{"compound": "Sn4GeSi3", "space_group": "P3m1, trigonal", "method": "r2SCAN", "cell volume per atom [Å3/atom]": 27.4}
{"compound": "Ba2AgTl4Al3", "space_group": "P-4m2, tetragonal", "method": "BEEF-vdW", "cell volume per atom [Å3/atom]": 29.3}
{"compound": "Al3BAs4", "space_group": "R3m", "method": "PBEsol", "cell volume per atom [Å3/atom]": 20.6}
{"compound": "Pb7SnS6Se2", "space_group": "C2/m, monoclinic", "system": "-1% biaxial strain parallel to (100)", "method": "PET-OMAD-S (machine-learned potential)", "cell volume per atom [Å3/atom]": 25.9}
{"compound": "NbRu8", "space_group": "I4/mmm", "method": "PBEsol", "cell volume per atom [Å3/atom]": 13.8}
{"compound": "CrPt5P", "space_group": "P4/mmm", "system": "spins alternating (100) planes", "method": "r2SCAN", "cell volume per atom [Å3/atom]": 15.1}
{"compound": "MoIr3Si5", "space_group": "P3m1", "method": "mBEEF", "cell volume per atom [Å3/atom]": 15.4}
{"compound": "KH2PO3Se", "space_group": "Cm", "method": "PET-OMAD-S (machine-learned potential)", "cell volume per atom [Å3/atom]": 14.8}
{"compound": "Hf2W2N3", "space_group": "Imm2, orthorhombic", "system": "-2% biaxial strain parallel to (010)", "method": "MACE-MPA-0 (machine-learned potential)", "cell volume per atom [Å3/atom]": 11.8}
{"compound": "Ta3Ni4", "space_group": "I4/mmm, tetragonal", "method": "EAM (force field)", "remark": "doubtful: it relaxed to a cell whose proportions differ from the given one's by over 8%", "cell volume per atom [Å3/atom]": 13.5}
{"compound": "3R-NbS2", "space_group": "R3m", "method": "GFN1-xTB (tight binding)", "remark": "doubtful: it relaxed to a cell whose proportions differ from the given one's by over 8%", "cell volume per atom [Å3/atom]": 15.9}
{"compound": "V3MoCo3Al", "space_group": "P-6m2", "method": "r2SCAN", "cell volume per atom [Å3/atom]": 12.5}